Calculated properties

1. ThOHF (space group No. 166): rVV10 reciprocal of the direction-averaged inverse hole effective mass 1.315 mₑ, polycrystalline shear modulus in the Voigt-Reuss-Hill approximation 21.53 GPa, isotropic Young's modulus in the Voigt–Reuss–Hill (VRH) scheme 58.21 GPa, elastic stiffness c11 211.7 GPa, elastic stiffness c12 106.7 GPa
2. Cs2LaBiS4 (space group P2/m): r2SCAN+D4 reciprocal of the direction-averaged inverse hole effective mass 0.619 mₑ
3. Ba2SrAs2 (space group P-3m1): PBEsol (remark: doubtful: the gap is so narrow that the bands may be inverted) reciprocal of the direction-averaged inverse hole effective mass 0.275 mₑ
4. CaMg2S3 (space group P-3m1): PBEsol reciprocal of the direction-averaged inverse hole effective mass 0.502 mₑ, polycrystalline shear modulus in the Voigt-Reuss-Hill approximation 47.12 GPa, isotropic Young's modulus in the Voigt–Reuss–Hill (VRH) scheme 116.2 GPa, elastic stiffness c11 132.1 GPa, elastic stiffness c12 41.47 GPa
5. Cs2Pb2O3 (space group R-3m): r2SCAN reciprocal of the direction-averaged inverse hole effective mass 0.345 mₑ
6. Cs$_{2}$Zn$_{2}$SnTe$_{4}$ (space group No. 12): r2SCAN reciprocal of the direction-averaged inverse hole effective mass 0.778 mₑ
7. KScIn$_{2}$I$_{5}$Cl (space group No. 1): LDA reciprocal of the direction-averaged inverse hole effective mass 2.343 mₑ
8. VSbO$_{5}$ (space group No. 15): HISS (remark: doubtful) reciprocal of the direction-averaged inverse hole effective mass 4.060 mₑ
9. scandium tantalate (space group No. 88): PBEsol reciprocal of the direction-averaged inverse hole effective mass 1.615 mₑ
10. ScInGaN$_{3}$ (space group No. 156): LDA reciprocal of the direction-averaged inverse hole effective mass 0.651 mₑ
11. Ag$_{2}$GeS$_{3}$ (space group No. 9): PBEsol (remark: doubtful: the gap is so narrow that the bands may be inverted) reciprocal of the direction-averaged inverse hole effective mass 0.224 mₑ
12. MgHgTeSe (space group Cm): TASK (remark: doubtful) reciprocal of the direction-averaged inverse hole effective mass 0.373 mₑ
13. LaSb$_{2}$O$_{4}$I (space group No. 123): SCAN reciprocal of the direction-averaged inverse hole effective mass 0.588 mₑ
14. GaAlB$_{2}$AsP$_{3}$ (space group No. 6): PBEsol reciprocal of the direction-averaged inverse hole effective mass 0.266 mₑ, polycrystalline shear modulus in the Voigt-Reuss-Hill approximation 72.54 GPa, isotropic Young's modulus in the Voigt–Reuss–Hill (VRH) scheme 177.0 GPa, Γ-point frequency of the computational cell's topmost phonon branch 710.5 cm⁻¹, mixing energy relative to GaAlB$_{2}$P$_{4}$ and GaAlB$_{2}$As$_{4}$ in the Pm structure -30.51 meV atom⁻¹, Poisson's ratio (Voigt–Reuss–Hill average) 0.220
15. Pb4Br4ICl3 (space group Cm): LDA (remark: doubtful) reciprocal of the direction-averaged inverse hole effective mass 1.737 mₑ
16. Pt$_{4}$Sn$_{3}$SiS$_{4}$ (space group No. 1): r2SCAN reciprocal of the direction-averaged inverse hole effective mass 0.405 mₑ, Γ-point frequency of the computational cell's topmost phonon branch 360.8 cm⁻¹, mixing energy relative to PtSiS and PtSnS in the Pca21 structure 31.13 meV atom⁻¹